{"formula": "α-K2ZnBr4", "xc": "r²SCAN+rVV10", "electron band mass [m0]": 0.40}
{"formula": "KCuPuBr5", "sg": "C2/c", "xc": "r²SCAN+rVV10", "electron band mass [m0]": 21.00}